Computed values

ordered PbS₀.₅Se₀.₅, 2D form, -1% uniaxial strain in its plane, at right angles to a shortest lattice vector
functional: LDA
remark: doubtful: it includes the strain energy of another functional's geometry
energy relative to the unstrained cell: -3.077 meV/atom

tetragonal Ti-Ag compound Ti₂Ag (I4/mmm, tetragonal), +2% biaxial strain in the (001) plane
functional: PET-OMat-S (machine-learned potential)
energy relative to the unstrained cell: 4.402 meV/atom
mean in-plane stress, positive in tension: 1.837 GPa

trigonal Pt-Cu-Sn compound PtCuSn₂ (P3̄m1, trigonal), +1.6% biaxial strain in the (0001) plane
functional: GGA-PBEsol
remark: doubtful
energy relative to the unstrained cell: 4.922 meV/atom

HfZrTa3NbC6 (Cm), +2.25% uniaxial strain along [001], other dimensions held
functional: SevenNet-0 (machine-learned potential)
energy relative to the unstrained cell: 8.437 meV/atom
uniaxial stress, positive in tension: 10.05 GPa

gallium nitride GaN, -2.4% uniaxial strain along [1-100]
functional: optB88-vdW
energy relative to the unstrained cell: 5.827 meV/atom
uniaxial stress, positive in tension: -6.381 GPa

rhombohedral ordered Ga₀.₄In₀.₂Al₀.₄N (R3m, rhombohedral), -1% biaxial strain in the (0001) plane
functional: GGA-PBE
energy relative to the unstrained cell: 3.372 meV/atom
mean in-plane stress, positive in tension: -5.608 GPa

zinc-blende ZnS (F-43m), -1% biaxial strain in the (111) plane
functional: LDA
energy relative to the unstrained cell: 2.030 meV/atom
mean in-plane stress, positive in tension: -1.764 GPa

monoclinic Co-Ni-Cu compound CoNi₂Cu (P2/m, monoclinic), -3.6% biaxial strain in the (010) plane
functional: EAM (force field)
energy relative to the unstrained cell: 31.16 meV/atom
mean in-plane stress, positive in tension: -12.64 GPa